First-principles data

Crystal; System; Method; Remark; Mean bond length of F [Å]
lanthanum- and fluorine-doped tetragonal HfO₂ (space group P42/nmc) with La on 12.5% of the cation sites and F on 6.25% of the anion sites; 0 GPa, Hf₂₈La₄O₆₀F₄ quasirandom supercell, single configuration; r²SCAN+rVV10; the tetragonal cell is distorted, and is tetragonal only on average; 2.251